Simulation summary

Crystal & Space group & Method & Volume [A^3/atom] \\
\hline
Zn$_{5}$ZrSc$_{4}$ & P4/mmm & r2SCAN & 18.4 \\